Computed values

formula; space group; theory; calculated minimum direct band gap [eV]
Na2FeO3; C2/m; DFT (r2SCAN); 0.64